First-principles data

crystal & space group & case & functional & remark & result & lab value \\
\hline
(001)-oriented Hf3C2N surface & I4/mmm, tetragonal & 20.6 Å thick layer & AM05 & - & density of states within about 0.2 eV of the Fermi energy 0.178 states/eV per atom & - \\
InGaSe2 & P63mc, hexagonal & 2D form, 1-layer-thick film & SevenNet-l3i5+D3(BJ) (machine-learned potential) & - & cleavage energy 0.29 J/m2 & - \\
(110)-oriented W2Cr5 surface & C2/m, monoclinic & 12.0 Å thick layer & PBEsol & doubtful & surface formation energy 3.70 J/m2 & - \\
TaWSe4 & C2/m & sheet, 1 layer & PBE+D3(BJ) & - & mean distance to the closest neighbouring atom 2.556 angstrom; vertical height h between the lowest and highest atoms 3.401 angstrom; lattice parameter a 3.367 angstrom; b-axis length 5.840 angstrom & - \\
Ga4Se3S & P3m1 & Zn substituting for Ga (site 4 of 4), 1 in 16 & PBE+D3(BJ) & - & lattice parameter a 3.756 angstrom; c-axis lattice parameter 15.44 angstrom; mean dopant–neighbour distance over the 4 closest atoms 2.434 angstrom; change in average atomic volume -1.260 % & - \\
Li2GeO3 & Cmc21 & - & PBEsol & - & mean clamped-ion dielectric constant 3.062; directionally averaged long-wavelength refractive index 1.750 & refractive index 1.7 (at 589 nm) \\
LaScBr4Cl2 & Pm, monoclinic & - & r²SCAN+D3(BJ) & - & static dielectric constant 9.6 & - \\
Ti2CTe2 & I4/mmm, tetragonal & 2D form, 2L & LDA & - & density of states within about 0.2 eV of the Fermi energy 0.803 states/eV per atom & - \\